DFT results

GW (G₀W₀@HSE06) gives Li5CuO2Te (P4/mmm, no. 123) a calculated smallest direct gap of 3.037 eV.
DFT (PBEsol) gives LiGeNO (Pmmn, no. 59) a calculated smallest direct gap of 1.933 eV.
Experiment gives ZnSnAs2 (I-42d) a band gap of 0.73 eV (chalcopyrite, at Γ). MGGAC predicts that chalcopyrite zinc tin arsenide (I-42d, no. 122) has a calculated smallest direct gap of 1.213 eV.
HSEsol predicts that GaAl5SbAs5 (P3m1) has a calculated smallest direct gap of 0.899 eV and a hole mass (harmonic mean over directions) of 0.282 m_e.
r2SCAN+rVV10 gives AlSi2HS (P3m1, no. 156) a calculated smallest direct gap of 1.852 eV.
r2SCAN meta-GGA predicts that ordered ZnS0.5Se0.5 (R3m, no. 160) (ε_biax = +2% in the (0001) plane) has a calculated smallest direct gap of 1.984 eV.
DFT (PBEsol) gives SrPbTeO6 (P312, no. 149) ([0001]–[11-20] shear strain: +3%) a calculated smallest direct gap of 1.941 eV.
WC gives GaAl2PAs2 (P3m1, no. 156) (ε_biax = +2.4% in the (0001) plane) a calculated smallest direct gap of 0.941 eV.
GW (G₀W₀@r2SCAN) gives B3As2Sb (P3m1) a calculated smallest direct gap of 2.365 eV.
In the lab, MgSe (zincblende, F-43m) shows a band gap of 4.0 eV. DFT-LDA gives MgSe (magnesium selenide) (P4/nmm, no. 129) a calculated smallest direct gap of 1.775 eV.
HSE06 hybrid DFT predicts that TlPbTeCl (R3m, no. 160) has a calculated smallest direct gap of 1.394 eV.
HISS gives LaLuV2O8 (I-4m2) a calculated smallest direct gap of 5.432 eV, a shear modulus (Hill average) of 47.85 GPa, a Young's modulus (Hill average) of 128.2 GPa, an elastic constant C11 of 234.5 GPa, an elastic constant C12 of 43.59 GPa and an elastic constant C13 of 86.68 GPa.
HSE06 hybrid DFT predicts that ordered Sn0.6Si0.3Ge0.1 (R3m, no. 160) (at p = 1.5 GPa) has a calculated smallest direct gap of 0.235 eV.
HSE06 hybrid DFT predicts that HgGaSe (P-6m2) has a calculated smallest direct gap of 0.931 eV.
DD-RSH-CAM gives ScAlF6 (Fm-3m) (on the lattice of YAlF6) a calculated smallest direct gap of 14.12 eV.
revPBE0 predicts that thallium tungsten oxide (Tl6WO12) (R-3, no. 148) has a calculated smallest direct gap of 2.123 eV.